DFT results

## YCuIn (P-62m, hexagonal)
AM05 results
D(E) averaged from about 0.4 eV below to about 0.4 eV above EF: 0.537 states/eV per atom

## Y5C (R-3m), P substituting for C, 1 in 4
DFT (LDA) results
D(E) averaged from about 0.4 eV below to about 0.4 eV above EF: 1.305 states/eV per atom